Task: estimate the PBEsol+SOC result for Mn$_2$PtNi$_9$ intermetallic (P$\bar{3}$m1) (remark: doubtful: it includes the strain energy of another functional's geometry).
Answer: energy of mixing from MnNi3 and PtNi3 in the Pm-3m structure 14.53 meV/atom